First-principles data

Task: estimate the r²SCAN result for BaSr2Cu3O6 (barium strontium copper oxide) (#123).
Answer: log-log slope of magnetic moment versus volume 6.70 and incompressibility K 87.3 GPa